Simulation summary

- GaP (R-3m, no. 166): DFT-r2SCAN (remark: doubtful: it includes the strain energy of another functional's geometry) energy relative to the zinc blende structure 148.8 meV/atom
- AlN (P-6m2): DFT-r2SCAN energy relative to the zinc blende structure 868.8 meV/atom
- AlSb (I-4m2): DFT-PBE (remark: doubtful: it includes the strain energy of another functional's geometry) energy relative to the zinc blende structure 251.1 meV/atom
- ZnO (P42/mnm): DFT-PBE (remark: doubtful: it includes the strain energy of another functional's geometry) energy relative to the zinc blende structure 15.41 meV/atom
- ZnSe (P63/mmc): r2SCAN+D3(BJ) energy relative to the zinc blende structure 304.5 meV/atom
- rock salt InN, starting from the Pmmn structure: DFT-PBEsol (remark: doubtful: it includes the strain energy of another functional's geometry) energy relative to the zinc blende structure 157.0 meV/atom
- wurtzite AlAs (P63mc): CHGNet 0.3.0 (machine-learned potential) energy relative to the zinc blende structure 4.12 meV/atom
- beta-tin-type InSb (I-4m2, no. 119): DFT-PBEsol (remark: doubtful) energy relative to the zinc blende structure 52.48 meV/atom
- HgO (P63mc): DFT-r2SCAN (remark: doubtful: it relaxed to a cell whose proportions differ from the given one's by over 8%) energy relative to the zinc blende structure -18.46 meV/atom
- wurtzite BeSe: SCAN energy relative to the zinc blende structure 7.62 meV/atom
- rock salt AlP: PET-OMat-S (machine-learned potential) energy relative to the zinc blende structure 284.3 meV/atom
- 2H-SiC: PW91 energy relative to the zinc blende structure 3.27 meV/atom
- MgTe (Fm-3m, no. 225): MACE-MPA-0 (machine-learned potential) energy relative to the zinc blende structure 77.90 meV/atom
- rock salt BP: DFT-r2SCAN (remark: doubtful: it includes the strain energy of another functional's geometry) energy relative to the zinc blende structure 1201 meV/atom
- rock salt CdS (Fm-3m, no. 225): DFT-PBE energy relative to the zinc blende structure 139.7 meV/atom
- CdO (P4<sub>2</sub>/mnm, no. 136): r2SCAN+D4 energy relative to the zinc blende structure 18.46 meV/atom